DFT results

r2SCAN+rVV10//rev-vdW-DF2 predicts that CH$_3$C adsorbed on CH$_3$C-covered Rh(111) (initial coverage 6.0 per nm²) (1.01 nm² surface supercell) (remark: the same calculation in rev-vdW-DF2 missed its lab check on clean surfaces; the slab's lower magnetic state isn't used) has a formation energy w.r.t. CH$_4$(g) + H$_2$(g) of 1.30 eV and a shift in adsorption energy vs. the clean surface (positive if weaker) of 0.39 eV.
r2SCAN on r2SCAN+rVV10 geometries gives the reaction Ta-O + HF → Ta-F + H-O of one molecule with one Ta-O bond in Ta$_2$O$_5$ with an amorphous structure (attack at the Ta of one TaO6 unit, 2.07 Å bond taken as typical, leaving O shared by 3 Ta at 106° and 106° to this bond) (remark: the same calculation in r2SCAN+rVV10 missed its lab check on reaction energies; a learned potential made the glass; other bonds change too; the search is unsure in glasses with a metal; the attacked bond doesn't fully break) an energy of reaction from the separated gas molecule and glass, negative when energetically favored of 0.60 eV.
transition-state theory on r2SCAN+rVV10 gives the reaction N-H* + Ru(tmm)(CO)3 → N-Ru(CO)3(tmm·H)* (Ru(tmm)(CO)3 = tricarbonyl(trimethylenemethane)ruthenium) at a full inhibitor layer of 2,2,6,6-tetramethyl-3,5-heptanedione (enol) (bound by Hthd + NH2* → C11H19O2* + NH3; 1.7 per nm²) on amorphous Si$_3$N$_4$ with 4.3×10¹⁴ cm⁻² NH$_2$ and 4.3×10¹⁴ cm⁻² NH (1.16 nm² surface unit cell, gas-phase pressure of 10 Pa) (remark: not checked against measurements; from a constrained structure, not a true saddle; its edge-sharing tetrahedra may be unusually reactive; one patch of a glass that a learned potential made; the slab has a lower form; with estimated vibrations) a log10 of the prefactor of the reaction from the adsorbed state in s⁻¹ at 250 °C of 13.2 and a log10 of the rate constant from the adsorbed state in s⁻¹ at 250 °C of -28.4.
HSE06 ΔSCF on r2SCAN+rVV10 geometries predicts that a C atom (in C3H7O; bonded to 3 H and C; one of 2 alike) of reacted acetone (turned into C3H7O (with H from the slab, on Si)) on Si0.5Ge0.5(100)-(2×1), with one H on each dimer atom (coverage 0.82 per nm²) (remark: not checked against measurements; one random arrangement of the alloy; other products may be lower) has a core-level C 1s binding-energy shift (relative to C bonded to 3 H and C in gaseous acetone) of -1.80 eV.
DFT-HSE06 gives vacancy-assisted diffusion of substitutional nitrogen on oxygen sites in monoclinic HfO$_2$ (path: the lowest for long-range travel along one line, charge -1) (remark: a rival form or path lies close; not checked against measurements) an activation volume for migration (positive when the barrier increases with pressure) of -1.4 Å^3, a dE_m/dε for in-plane biaxial strain, (001) plane (ε > 0 in tension) of -5 meV/% and a change in migration barrier per unit tensile strain, uniaxial stress along [100] of 6 meV/%.
DFT-r2SCAN gives an O atom (of a hydroxyl; neighbours Ga at 1.91 Å (which has 5 O), Ga at 1.95 Å (5 O); H at 0.978 Å; 0.98 Å from the defect) at interstitial H (charge +1; as a hydroxyl; nearest metals Ga at 2.4 Å, In at 2.5 Å, Ga at 2.5 Å, In at 2.6 Å and In at 3.3 Å) in amorphous indium gallium oxide with an atomic In:Ga ratio of 3:1 (remark: such values missed their lab check; a learned potential made the glass; the sign means little, as η is near 1) a ¹⁷O quadrupole coupling constant (C_Q) of 6.68 MHz and an asymmetry parameter η of the electric field gradient tensor of 0.79.
rev-vdW-DF2//r2SCAN+rVV10 predicts that the reaction O-H* + TiCl4 → O-TiCl3* + HCl at a full inhibitor layer of bis(dimethylamino)dimethylsilane (bound by SiMe2(NMe2)2 + H* → SiC4H12N* + C2H7N; 2.1 per nm²), less one molecule per cell, on amorphous SiO2 with 4.1 OH per nm² (1.45 nm² cell) (remark: not checked against measurements; a higher saddle may lie on the way; an unconfirmed saddle; one patch of a glass that a learned potential made; the reference layer relaxed to a lower form; the slab has a lower form) has a transition-state energy relative to the separated reactants of 0.20 eV and an E$_a$ from the adsorbed state of 0.47 eV.
RPBE//rev-vdW-DF2 predicts that bond cleavage in SiH$_2$N(CH$_3$)$_2$* yielding N(CH$_3$)$_2$* and SiH$_2$* on the Sc/Si-terminated (010) facet of ScSi (axes chosen so that c < a < b) (remark: not checked against measurements; the program warned about an electronic state) has a ΔE$_r$ (each adsorbed species calculated separately) of -0.17 eV.
RPBE//r2SCAN+rVV10 predicts that the reaction H(g) → H(surface) on Al(100) slab, initially bare, with H surface coverage of 9.4 atoms per square nanometre (surface unit cell of 1.27 nm²) (remark: r2SCAN+rVV10 missed its lab check) has a coverage-averaged reaction energy, 0 → this coverage of -2.15 eV.
PBEsol (partly with r2SCAN force constants) + T-matrix and Boltzmann transport predicts that carbon-site tellurium (Te$_\text{C}$) in 4H-CSi in P6$_3$mc, No. 186 (polytype 4H, C_k site, neutral charge state, directional average) (remark: the same calculation in r2SCAN missed its lab check; from a small supercell, whose images affect the defect strongly) has a defect concentration n$_d$ that lowers κ$_L$ by 10% at 300 K of 1.1e+18 cm^-3 and a defect concentration n$_d$ that lowers κ$_L$ by 50% at 300 K of 2.7e+19 cm^-3.
PBE0-D3(BJ) gives the gas-phase reaction NiCl2(OMe2) → NiCl2 + Me2O a d$_{reactant}$(Ni-O), leaving ligand of 2.020 Å, a summed Wiberg-Mayer bond order to the departing ligand of 0.21, a relaxed stretching force constant of the bond being broken of 104 N/m, a QTAIM charge of the leaving ligand in the reactant of 0.08 e and an electronic dissociation energy with fragments kept at their geometries in the reactant of 106 kJ/mol.
rev-vdW-DF2 predicts that the S in-diffusion saddle point for the Al termination of RuAl(100) (1.4 S atoms per nm², between the lowest-energy surface and subsurface (depth ≤ 2.15 Å) sites) (remark: the saddle leads to a state with a displaced host atom) has a frequency ν of the softer of the two S vibrations perpendicular to the diffusion path, host held fixed of 359 cm⁻¹ and a higher of the two S vibrational frequencies perpendicular to the path (host atoms fixed) of 413 cm⁻¹.
PBE0-D3(BJ) predicts that the gas-phase reaction GaH3(OH2) → GaH3 + H2O (remark: this method missed its lab check) has a BDE at 298 K of 47.4 kJ/mol and an entropy of reaction, ΔS$_{rxn}$ (T = 298 K, P = 1 bar) of 109 J/(mol K).
DFT-r2SCAN gives an ordered substitutional alloy with P occupying 1/4 of the As sites in AsGa in F$\bar{4}$3m, No. 216 (neutral Ga$_4$As$_3$P supercell, space group P$\bar{4}$3m, (111)[11$\bar{2}$] shear, all other stress components relaxed) a separation of the gallium–arsenic neighbours most extended by the load when sheared to 17.5% strain of 2.481 Å, a separation of the gallium–arsenic neighbours most extended by the load when sheared to 21% strain of 2.491 Å, a separation of the gallium–arsenic neighbours most extended by the load when sheared to 24.5% strain of 2.504 Å, a separation of the gallium–arsenic neighbours most extended by the load when sheared to 28% strain of 2.516 Å, a separation of the gallium–arsenic neighbours most extended by the load when sheared to 31.5% strain of 2.532 Å and a separation of the gallium–arsenic neighbours most extended by the load when sheared to 35% strain of 2.549 Å.
DFT-r2SCAN predicts that the (111) CTB in Pt in Fm$\bar{3}$m, No. 225 (2% biaxial compressive strain in the plane) (remark: not checked against measurements) has a fault energy per unit area of 116 mJ/m².
DFT-HSE06 predicts that wz-AlN:Sr,Ti with 4.17% Sr and 4.17% Ti as percentages of all cation sites (zero pressure, one Al$_{44}$Sr$_2$Ti$_2$N$_{48}$ SQS) (remark: this method missed its lab check) has a computed bandgap energy (counting any defect levels) of 3.97 eV.
harmonic transition-state theory on RPBE//rev-vdW-DF2 gives acetylacetonate release SiH$_2$OC(CH$_3$)(CHC(CH$_3$)(O))* → acac* + SiH$_2$* on mixed Ni/Si-terminated NiSi(111) (acac: acetylacetonate) (remark: a lower path, on which other bonds change too, may exist) a log₁₀ of the forward rate constant k$_f$ (s⁻¹) at 200 °C of 6.3, a log₁₀ of the forward rate constant k$_f$ (s⁻¹) at 300 °C of 7.7, a log₁₀ of the forward rate constant k$_f$ (s⁻¹) at 400 °C of 8.7 and a log10 k$_b$ (s⁻¹ per site, unit coverages) at 300 °C of 2.5.
scalar-relativistic MP2 gives an isolated Al⁰–Hf⁰ atom pair (most stable electronic state found, E = 0 for the dissociated atoms) (remark: not checked against measurements; lacks spin-orbit coupling, which matters here; less sure, as one determinant describes the pair poorly) an interaction energy at a separation of 2 Å of 1.183 eV.
r2SCAN+SOC + Boltzmann transport gives Rh$_2$Si in Pnma, No. 62 (remark: the same calculation in r2SCAN missed its lab check; the mean free path is too short for Boltzmann transport to be reliable) an electron mean free path λ along a at 295 K, from the ρλ product and the phonon-limited resistivity of 2.45 nm, a b-axis electron mean free path at 295 K, ρλ/ρ$_{ph}$ of 2.33 nm, a c-axis electron mean free path at 295 K, ρλ/ρ$_{ph}$ of 2.44 nm, a current-weighted average electronic mean free path in the a direction at 295 K of 2.93 nm, a current-weighted average electronic mean free path in the b direction at 295 K of 2.88 nm and a current-weighted average electronic mean free path in the c direction at 295 K of 2.85 nm.
B2GP-PLYP-D3(BJ)//ωB97X-D3(BJ) gives gaseous Mn2(CO)10 (name: dimanganese decacarbonyl) (remark: not checked against measurements; the double hybrid and the other functionals disagree) an ionisation energy (vertical) of 9.20 eV and an adiabatic ionization energy (rearranged cation) of 9.14 eV.
RPBE//rev-vdW-DF2 gives N(CH$_3$)$_3$* dissociation to CH$_3$N(CH$_2$)CH$_3$* + H* on Ni-terminated δ-Ni$_2$Si(100) (cell axes ordered b < a < c) an intrinsic activation energy of the surface step, from the adsorbed reactant of 1.23 eV and a transition-state energy referenced to the vapour-phase reactant of 0.65 eV.
RPBE//r2SCAN+rVV10 predicts that the reaction HF(g) → HF(surface, split or whole) on hydroxylated anatase-phase TiO$_2$(001), 4.7 terminal OH per nm², after adsorbing 4.7 HF per nm² (surface unit cell of 1.28 nm²) (remark: not checked against measurements; a rebuilt layer, which a real surface needn't reach) has a coverage-averaged reaction energy, 0 → this coverage of -0.72 eV and a ΔE$_r$ averaged over the coverage interval starting at 3.1 nm⁻² and ending at this coverage of -0.62 eV.
r2SCAN+rVV10 predicts that lone lead adatom on suspended monolayer 1H-WSe$_2$ with a tungsten monovacancy (deposited from above, final relaxed position, 80 atoms in the periodic sheet) has an absolute HOMO level on the vacuum scale, atom side of -4.74 eV and an energy of the lowest unoccupied state referenced to the atom-side vacuum level of -4.31 eV.
LAK on r2SCAN geometries gives an In atom (neighbours O at 2.08, 2.10, 2.23, 2.30, 2.33 and 2.52 Å; nearest metal Zn at 3.13 Å; 3.67 Å from the defect) at an O vacancy (charge +1; the missing O was bonded to 2 In and 2 Zn; nearest metals In at 2.3 Å, In at 2.3 Å, Zn at 2.7 Å, Zn at 3.1 Å and In at 3.7 Å) in amorphous InGaZnO_x (In/Ga/Zn molar ratio 2/1/2) (remark: a learned potential made the glass; it may ionize in a larger cell; this form is never the stable one in HSE06) a local s spin magnetization inside the PAW sphere of 0.005 electrons, a p component of the local spin magnetization in the PAW sphere of 0.000 electrons and a d-orbital spin population in the atom's PAW sphere of 0.000 electrons.